Within PBE0-D3(BJ) on r2SCAN+rVV10 geometries, the reaction Hf-O + H2O → Hf-OH + H-O of one molecule with one Hf-O bond in HfAl2O5 glass (typical-bond average, N = 3) (remark: the same calculation in r2SCAN+rVV10 missed its lab check on reaction energies; a learned potential made the glass; the search is unsure in glasses with a metal; many such bonds gave no path; at some sites the attacked bond doesn't fully break) is found to have an energy of the product minus that of the free molecule plus the empty glass of 0.12 eV. Within r2SCAN+rVV10//rev-vdW-DF2, the bond scission of adsorbed SiI2(CH3)2 that gives SiI(CH3)2* and I* on molybdenum (110) (remark: not checked against measurements) is found to have a reaction energy relative to isolated adsorbed species, without coadsorbate interactions of -0.48 eV.